Simulation summary

compound & space group & functional & formation energy from the elements [eV per atom] \\
\hline
Co3Ge & Pm-3m, #221 & r²SCAN & 0.06 \\
Co2Ni8Rh & C2/m, #12 & r²SCAN & 0.00 \\
C15H14Cl2FNO3 & P-1 & r2SCAN+rVV10 & -0.25 \\
TaFeRu2 & Fm-3m, #225 & r²SCAN & -0.31 \\
ZnNiCrO(PO4)2 & Pnma & r2SCAN+U & -2.12 \\
SrAs & Pbca, #61 & r2SCAN+rVV10 & -1.22 \\
La3Mg3Ir2Au & P-62m & r²SCAN & -0.68 \\
Sr2Rh3IrGa4 & P-4m2 & r²SCAN & -0.70 \\